Computed values

1. gas-phase reaction W(CO)5(PEt3) → W(CO)5 + PEt3: PBE0-D3(BJ) W-P bond length to the leaving ligand in the reactant 2.506 Å, total Wiberg-Mayer bond order to the leaving ligand 0.49, relaxed force constant of the bond that breaks 148 N/m, total Bader charge of the departing ligand in the reactant complex 0.18 e, D$_e$ (frozen fragment geometries) 260 kJ mol⁻¹